Pt2La3 [R-3]; r2SCAN; magnetic moment per atom: 0.0 μB per atom
CsCeTa2O7 [P4/mmm]; r2SCAN; computed energy band gap: 0.3 eV
Pb5Hg7Pd2Rh4 [Cm]; the learned potential PET-MAD, at its own relaxed structure and not DFT's; MLIP-relaxed volume: 21.91 Å^3/atom; energy of formation from structural optimisation using only a machine-learning force field: -0.099 eV/atom; MLIP E_hull (MLIP-relaxed structure): 46 meV per atom
Hf2GaZn2N5 [R3m]; r2SCAN; atomic volume: 12 Å^3/atom
V7O15 [Cm]; r²SCAN+U; magnetic moment per atom: 0.0 μB per atom
Ga2Co3Ge [Cmmm]; r2SCAN; mass density: 7.68 g/cm³; energy of cohesion: 4.07 eV/atom; total density of states (TDOS) at EF: 0.612 per eV per atom
Tl4RbF5 [I-4]; PBE0; heat of formation: -1.9 eV/atom
BeVSi [P63/mmc]; r2SCAN; shear modulus μ: 99 GPa; Young's modulus E: 248 GPa